{"compound": "a-InGaZnO4 (cooling rate 3 K/ps)", "system": "24 Zn atoms, defect-free quenched configuration #3", "method": "DFT-r2SCAN", "remark": "not checked against measurements; a learned potential made the glass", "standard deviation over atoms of the initial-state Zn 1s shift [eV]": 0.25, "lowest initial-state Zn 1s binding-energy shift (relative to their mean) [eV]": -0.49, "highest initial-state Zn 1s binding-energy shift (relative to their mean) [eV]": 0.41}
{"compound": "O_i in a-In-Ga-Zn-O (In:Ga:Zn = 2:3:1)", "system": "site with a peroxo group for q = 0, binding Ga (1.94 Å) and In (2.12 Å) through one O, Ga (2.00 Å) and In (2.61 Å) through the other", "method": "DD-PBE0", "remark": "a learned potential made the glass; not checked against measurements, and a related check on crystals missed; a single hole may be bound too weakly; one site in one model; includes a lasting rearrangement of the glass", "transition level below conduction band (0/-1) [eV]": 1.53, "transition level below conduction band (-1/-2) [eV]": 2.31, "transition level above valence band (0/-1) [eV]": 2.08, "transition level above valence band (-1/-2) [eV]": 1.30}